Q: What does SevenNet-0 (machine-learned potential) give for Ga2NiHf (Cmcm, no. 63) (remark: without LO-TO splitting)?
A: The highest optical phonon frequency at Γ is 237 1/cm.

Task: estimate the r²SCAN result for Al5Ru6P (Immm, no. 71).
Answer: volume per atom 13.0 Å³ per atom

Task: estimate the HSE06 result for Cd3Rh2 (P-3m1, no. 164).
Answer: formation energy per atom -0.14 eV atom⁻¹

Q: What does PET-OMat-S (machine-learned potential) give for Al8P2As4BiSb (I-42m, no. 121)?
A: The volume per atom is 24.7 Å³ per atom.

Q: What does PET-OMat-S (machine-learned potential) give for RuCu3Al5 (I-4m2) (+1.2% uniaxial strain along [100])?
A: The volume per atom is 15.8 Å³ per atom.

Q: What does r2SCAN+D3(BJ) give for C6H4BrNO (P2_1, no. 4) (at a pressure of 2 GPa) (remark: doubtful)?
A: The hole effective mass (harmonic mean over directions) is 4.254 m_0.

Q: What does PBEsol give for Ir3Fe (Pm-3m, no. 221) (ε_biax = +2.25% in the (111) plane, all other strains zero)?
A: The net magnetic moment μ is 0.00 Bohr magnetons per atom.

Task: estimate the PBEsol result for Nb2Na2Se3O (P3m1, no. 156) (remark: doubtful).
Answer: hole effective mass (harmonic mean over directions) 0.934 m_0

Task: estimate the PET-OMat-S (machine-learned potential) result for Co5TiGe4 (P4/mmm, no. 123).
Answer: Hill shear modulus 25.90 GPa, aggregate Young's modulus Y (VRH) 73.38 GPa, second-order elastic constant C11 180.3 GPa, second-order elastic constant C12 156.8 GPa, second-order elastic constant C13 117.2 GPa and second-order elastic constant C33 182.3 GPa

Q: What does PET-OMat-S (machine-learned potential) give for Al3Ga4N4As3 (Imm2, no. 44)?
A: The θD from elastic constants is 438.9 K.

Q: What does LAK give for Mo2La2C3 (C2/m, no. 12) (+3% (100) biaxial strain) (remark: doubtful: the average over energy may be far from the value at the Fermi level itself, and can even change the other way)?
A: The density of states within about 0.2 eV of the Fermi energy is 0.403 states/eV per atom.

Task: estimate the r²SCAN result for OsCaSrH6 (F-43m, no. 216).
Answer: volume per atom 11.4 Å³ per atom

Task: estimate the BEEF-vdW result for PtGa2SrO6 (R-3, no. 148).
Answer: calculated bandgap 2.54 eV

Task: estimate the r2SCAN+rVV10 result for RuNb3 (Pm-3n, no. 223) (ε_[111] = +1%, uniaxial).
Answer: density of states within about 0.2 eV of the Fermi energy 0.665 states/eV per atom, strain energy per atom 0.858 meV per atom and longitudinal stress in uniaxial tension (+) or compression (−) 1.653 GPa

Task: estimate the PBEsol result for GaCuSi2O6 (R3, no. 146) (remark: doubtful: the gap is so narrow that the bands may be inverted).
Answer: CBM effective mass 0.36 m_0

Q: What does r²SCAN give for CoNi4Ag3 (Cmmm)?
A: The volume per atom is 13.1 Å³ per atom.

Q: What does PBEsol give for Cr2Hf2C3 (R3m) (remark: doubtful: the average over energy may be far from the value at the Fermi level itself, and can even change the other way)?
A: The density of states within about 0.2 eV of the Fermi energy is 0.311 states/eV per atom.

Task: estimate the r²SCAN result for Pb2ZrO2Se2 (I4/mmm) (+2% uniaxial strain along [110]).
Answer: hole effective mass (harmonic mean over directions) 0.288 m_0, strain energy per atom 5.174 meV per atom and longitudinal stress in uniaxial tension (+) or compression (−) 3.981 GPa

Q: What does LDA give for V2TiC2 (Immm, no. 71)?
A: The density of states within about 0.2 eV of the Fermi energy is 0.404 states/eV per atom.

Q: What does rSCAN give for AlGa2In3P6 (Pm, no. 6)?
A: The CBM effective mass is 0.13 m_0.

Task: estimate the HSE06 result for barium disilicide (P6/mmm, no. 191) (remark: doubtful: it includes the strain energy of another functional's geometry).
Answer: formation energy per atom -0.33 eV atom⁻¹
As measured, BaSi2 (Pnma) has a formation enthalpy of -36.6 kcal/mol (298 K).

Task: estimate the HSE06+D3(BJ) result for C2H4O2SSe (Pc, no. 7) (at a pressure of 6 GPa).
Answer: calculated smallest direct gap 4.214 eV and hole effective mass (harmonic mean over directions) 1.087 m_0

Q: What does PBEsol give for ordered Mg0.75Hg0.25S (P-43m, no. 215)?
A: The formation energy per atom is -1.12 eV atom⁻¹.

Q: What does PBEsol give for CoIrSc6 (I4/mmm, no. 139)?
A: The volume per atom is 20.0 Å³ per atom.